Simulation summary

At the r²SCAN+D3 level, Bi12GeO20 (I23) shows a C33 of 137 GPa, a C44 of 27.9 GPa and a C66 of 27.9 GPa. In experiments on it, the C44 is 25 GPa (single crystal).
At the rev-vdW-DF2 level, NaLiHSiB3O8 (P21/c) shows a C33 of 128 GPa, a C44 of 34.1 GPa and a C66 of 29.9 GPa.